Computed values

## Mn3AuN (Pm-3m)
hybrid DFT (HSE06) results
remark: not the ground state
formation energy: -0.38 eV per atom

## Ba3VSe5 (I4/mcm)
MACE-MPA-0+D3(BJ) (machine-learned potential) results
formation energy: -1.61 eV per atom

## ordered PbHgSe0.5Te1.5 (R-3m)
DFT-LDA results
remark: doubtful: it includes the strain energy of another functional's geometry
formation energy: -0.17 eV per atom

## LiYTe2 (R-3m)
PET-MAD-S 1.6 (machine-learned potential) results
formation energy: -1.55 eV per atom

## La2S2Se (Immm)
WC results
formation energy: -2.12 eV per atom

## MgCdZn2Te4 (I-42m)
DFT (PBEsol) results
formation energy: -0.49 eV per atom

## anhydrite (CaSO4)
DFT (PBEsol) results
formation energy: -2.31 eV per atom
measured: formation enthalpy = -1434.5 kJ/mol (anhydrite, 298 K)

## TiPt2Cu (I4/mmm)
SevenNet-0 (machine-learned potential) results
formation energy: -0.76 eV per atom

## LaAgCdSb2 (P3m1)
optB88-vdW results
formation energy: -0.50 eV per atom

## Ni3Cu (P4/mmm)
mBEEF results
formation energy: 0.03 eV per atom

## RbCl2 (I4/mmm)
MACE-MPA-0 (machine-learned potential) results
formation energy: -1.44 eV per atom

## CdZnGaAl2 (I4mm)
SCAN results
remark: doubtful: it includes the strain energy of another functional's geometry
formation energy: 0.07 eV per atom